DFT results

At the DFT-LDA level, a sheet of BiSeBr (remark: doubtful) shows an ionization energy of 6.3 eV. At the r²SCAN+D3(BJ) level, Ti2PtS4Se2 in Cm shows an atomic volume of 20 Å^3/atom. At the HSE06 hybrid DFT level, an yttrium-for-lanthanum substitution (Y_La) (site 1 of 3) in La3BiO3 in C2/m (on 1 of 18 sublattice sites) shows a calculated max. energy gap near EF of 1.079 eV and a calculated gap between the highest occupied and lowest unoccupied levels of 1.079 eV. At the PET-OMAD-S (machine-learned potential) level, N substituting for C in TaC in I4/mmm (under -1.6% of biaxial strain in the (001) plane, 1 in 16) shows a substitution energy of -1.2 eV. According to r²SCAN+rVV10, the (10-10) surface plane of PtNi3 in R-3m (film thickness 4.5 Å) (remark: doubtful: it includes the strain energy of another functional's geometry) has a surface formation energy of 2.4 J m-2. According to r2SCAN meta-GGA, a silver-for-platinum substitution (Ag_Pt) (next to 4 Co, 4 Ni and 4 Pt) in CoPt2Ni2 in I4mm (on 1 of 10 sublattice sites) has an a-axis lattice constant of 2.692 Å, a lattice parameter c of 17.64 Å, a ⟨dNN⟩ (dopant site, 12-fold coordination) of 2.692 Å and a ΔV_atom/V_atom of 0.684 %. According to r2SCAN meta-GGA, the (110) surface plane of Zn3Al in P4/mmm (film thickness 5.9 Å) has a surface formation energy of 1.1 J m-2. According to DFT (PBEsol), the (110) surface plane of ordered CoGe0.2Si0.8 in P4/m (film thickness 18.1 Å) has a work function Φ of 4.7 eV. At the HSEsol level, a vanadium-for-hafnium substitution (next to 6 S) in a sheet of Hf2SnS5Se (on 1 of 6 sublattice sites) shows an ionization energy of 6.8 eV. At the r2SCAN meta-GGA level, a neutral lead vacancy defect (Vac_Pb) in rhombohedral CsPbF3 (30-atom simulation cell) shows a calculated max. energy gap near EF of 3.264 eV and a calculated gap between the highest occupied and lowest unoccupied levels of 0.780 eV. According to DFT (PBEsol), the (110) surface of NbPd3Zn2 in P4/mmm (4.0 Å film) has a work function Φ of 4.5 eV. According to rMS-RPBEl, the (11-20) surface of ZrIrAs in P-6m2 (10.8 Å film) (remark: doubtful: it includes the strain energy of another functional's geometry) has a surface formation energy of 1.8 J m-2. At the r2SCAN meta-GGA level, a cadmium-for-magnesium substitution (Cd_Mg) (14-fold site) in Mg4Rh2AuCu in R-3m (on 1 of 16 sublattice sites) shows an a-axis lattice constant of 4.430 Å, a lattice parameter c of 21.76 Å, a ⟨dNN⟩ (dopant site, 14-fold coordination) of 2.901 Å and a ΔV_atom/V_atom of 0.502 %. At the DFT-LDA level, a tin-for-bismuth substitution (Sn_Bi) in a sheet of CuZnBi (on 1 of 8 sublattice sites) (remark: doubtful) shows a work function Φ of 4.3 eV. According to r²SCAN+rVV10, a phosphorus-for-arsenic substitution (P_As) in Cs2SrCdAs2 in P-4m2 (on 1 of 16 sublattice sites) has a substitution energy of 0.3 eV. At the DFT-LDA level, A15 Mo3Pt in Pm-3n shows a density of states N(E) averaged over approximately EF ± 0.4 eV of 1.017 states/eV per atom.